First-principles data

## cubic Si7C (P-43m, No. 215), 600 K
DFT-r2SCAN results
cubic anharmonic force as a percentage of the harmonic force at classical thermal displacements: 20
percentage contribution of four-phonon processes to the scattering of heat-carrying phonons: 10
percent of lattice heat conduction due to interband phonon tunneling: 1

## MgF2 (I41/amd), at 300 K
DFT-r2SCAN results
cubic anharmonic force as a percentage of the harmonic force at classical thermal displacements: 17
percentage contribution of four-phonon processes to the scattering of heat-carrying phonons: 9
percent of lattice heat conduction due to interband phonon tunneling: 3

## monoclinic lanthanum gold oxide (LaAuO3) (P2_1/m, No. 11), 600 K
DFT-r2SCAN results
cubic anharmonic force as a percentage of the harmonic force at classical thermal displacements: 23
percentage contribution of four-phonon processes to the scattering of heat-carrying phonons: 7
percent of lattice heat conduction due to interband phonon tunneling: 5

## orthorhombic GeRuS (Pmn2_1, No. 31), 300 K
DFT-r2SCAN results
cubic anharmonic force as a percentage of the harmonic force at classical thermal displacements: 13
percentage contribution of four-phonon processes to the scattering of heat-carrying phonons: 2
percent of lattice heat conduction due to interband phonon tunneling: 1

## hexagonal strontium indium nitride (SrIn2N2) (P6_3/mmc, No. 194), 600 K
DFT-r2SCAN results
cubic anharmonic force as a percentage of the harmonic force at classical thermal displacements: 24
percentage contribution of four-phonon processes to the scattering of heat-carrying phonons: 10
percent of lattice heat conduction due to interband phonon tunneling: 4

## Ca2MgMnSe4 (P2/m), at 300 K
DFT-r2SCAN results
cubic anharmonic force as a percentage of the harmonic force at classical thermal displacements: 20
percentage contribution of four-phonon processes to the scattering of heat-carrying phonons: 17
percent of lattice heat conduction due to interband phonon tunneling: 9

## jacobsite (Mn ferrite), 300 K
r2SCAN+U results
cubic anharmonic force as a percentage of the harmonic force at classical thermal displacements: 17
percentage contribution of four-phonon processes to the scattering of heat-carrying phonons: 5
percent of lattice heat conduction due to interband phonon tunneling: 3

## orthorhombic Cu3NbSe2S2 (Cmm2, No. 35), 600 K
DFT-r2SCAN results
cubic anharmonic force as a percentage of the harmonic force at classical thermal displacements: 27
percentage contribution of four-phonon processes to the scattering of heat-carrying phonons: 20
percent of lattice heat conduction due to interband phonon tunneling: 4

## monoclinic potassium aluminum tetrafluoride (P2_1/m, No. 11), 300 K
DFT-r2SCAN results
cubic anharmonic force as a percentage of the harmonic force at classical thermal displacements: 17
percentage contribution of four-phonon processes to the scattering of heat-carrying phonons: 15
percent of lattice heat conduction due to interband phonon tunneling: 20

## tetragonal calcium magnesium zinc oxide (CaMg6ZnO8) (P4/mmm, No. 123), 300 K
DFT-r2SCAN results
cubic anharmonic force as a percentage of the harmonic force at classical thermal displacements: 13
percentage contribution of four-phonon processes to the scattering of heat-carrying phonons: 11

## cubic magnesium scandium oxide (MgSc2O4) (Fd-3m, No. 227), 300 K
DFT-r2SCAN results
cubic anharmonic force as a percentage of the harmonic force at classical thermal displacements: 14
percentage contribution of four-phonon processes to the scattering of heat-carrying phonons: 3
percent of lattice heat conduction due to interband phonon tunneling: 3

## trigonal AlGeTe3 (P-31m, No. 162), 600 K
r2SCAN+rVV10 results
cubic anharmonic force as a percentage of the harmonic force at classical thermal displacements: 26
percentage contribution of four-phonon processes to the scattering of heat-carrying phonons: 10
percent of lattice heat conduction due to interband phonon tunneling: 9

## tetragonal ordered ZnSn0.5Si0.5As2 (I-42m, No. 121), 300 K
DFT-r2SCAN results
cubic anharmonic force as a percentage of the harmonic force at classical thermal displacements: 17
percentage contribution of four-phonon processes to the scattering of heat-carrying phonons: 10
percent of lattice heat conduction due to interband phonon tunneling: 1

## CuMgP2O7 (P-1), at 600 K
DFT-r2SCAN results
cubic anharmonic force as a percentage of the harmonic force at classical thermal displacements: 19
percentage contribution of four-phonon processes to the scattering of heat-carrying phonons: 24
percent of lattice heat conduction due to interband phonon tunneling: 30

## orthorhombic strontium calcium tungsten nitride (SrCa2WN4) (Pmn2_1, No. 31), 300 K
DFT-r2SCAN results
cubic anharmonic force as a percentage of the harmonic force at classical thermal displacements: 15
percentage contribution of four-phonon processes to the scattering of heat-carrying phonons: 5
percent of lattice heat conduction due to interband phonon tunneling: 3

## trigonal SrRuSbO6 (P312, No. 149), 300 K
DFT-r2SCAN results
cubic anharmonic force as a percentage of the harmonic force at classical thermal displacements: 14
percentage contribution of four-phonon processes to the scattering of heat-carrying phonons: 5
percent of lattice heat conduction due to interband phonon tunneling: 2

## trigonal lutetium copper sulfide (LuCuS2) (P3m1, No. 156), 300 K
DFT-r2SCAN results
cubic anharmonic force as a percentage of the harmonic force at classical thermal displacements: 21
percentage contribution of four-phonon processes to the scattering of heat-carrying phonons: 16
percent of lattice heat conduction due to interband phonon tunneling: 2

## ilmenite-type calcium tin oxide, 300 K
DFT-r2SCAN results
cubic anharmonic force as a percentage of the harmonic force at classical thermal displacements: 15
percentage contribution of four-phonon processes to the scattering of heat-carrying phonons: 3
percent of lattice heat conduction due to interband phonon tunneling: 2

## tetragonal AgAlSiS4 (I-4, No. 82), 300 K
DFT-r2SCAN results
cubic anharmonic force as a percentage of the harmonic force at classical thermal displacements: 17
percentage contribution of four-phonon processes to the scattering of heat-carrying phonons: 16
percent of lattice heat conduction due to interband phonon tunneling: 5

## trigonal GaGeSe3 (P-31m, No. 162), 300 K
r2SCAN+rVV10 results
cubic anharmonic force as a percentage of the harmonic force at classical thermal displacements: 17
percentage contribution of four-phonon processes to the scattering of heat-carrying phonons: 6
percent of lattice heat conduction due to interband phonon tunneling: 9

## cubic DyNiBi intermetallic (F-43m, No. 216), 600 K
DFT-r2SCAN results
cubic anharmonic force as a percentage of the harmonic force at classical thermal displacements: 21
percentage contribution of four-phonon processes to the scattering of heat-carrying phonons: 13
percent of lattice heat conduction due to interband phonon tunneling: 2

## rhombohedral bismuth nickel gallium oxide (Bi2NiGaO6) (R3, No. 146), 600 K
r2SCAN+U results
cubic anharmonic force as a percentage of the harmonic force at classical thermal displacements: 24
percentage contribution of four-phonon processes to the scattering of heat-carrying phonons: 10
percent of lattice heat conduction due to interband phonon tunneling: 27

## trigonal neodymium oxyselenide (P-3m1, No. 164), 300 K
DFT-r2SCAN results
cubic anharmonic force as a percentage of the harmonic force at classical thermal displacements: 15
percentage contribution of four-phonon processes to the scattering of heat-carrying phonons: 5
percent of lattice heat conduction due to interband phonon tunneling: 1

## tetragonal yttrium silver chromium oxide (YAgCr2O8) (I-4, No. 82), 300 K
DFT-r2SCAN results
cubic anharmonic force as a percentage of the harmonic force at classical thermal displacements: 14
percentage contribution of four-phonon processes to the scattering of heat-carrying phonons: 12
percent of lattice heat conduction due to interband phonon tunneling: 17